DFT results

Calculations on trigonal Ir2SrO6 (P-31m, #162) with MS-B86bl yield a magnetic moment of 0.22 μB per atom.
Calculations on orthorhombic Ni2V (Cmcm, #63) with TASK yield a magnetic moment of 0.22 μB per atom.
With r2SCAN, we obtain for hexagonal Co5Mo (P-62m, #189) (remark: doubtful) a magnetic moment of 1.10 μB per atom.
Calculations on tetragonal SnRh2V (I4/mmm, #139) with PBEsol yield a magnetic moment of 0.29 μB per atom.
With HSE12, we obtain for cubic PdFe3P (Pm-3m, #221) a magnetic moment of 1.85 μB per atom.
With PBEsol, we obtain for tetragonal Ga2InCo2Mn (I4/mmm, #139) a magnetic moment of 0.44 μB per atom.
Calculations on tetragonal Al3Fe2Ca (P4/mmm, #123) with LDA (remark: doubtful: it relaxed to a cell whose proportions differ from the given one's by over 8%) yield a magnetic moment of 0.16 μB per atom.
Calculations on orthorhombic PtNiGd2Cd2Ge4 (C222, #21) with r2SCAN yield a magnetic moment of 1.41 μB per atom.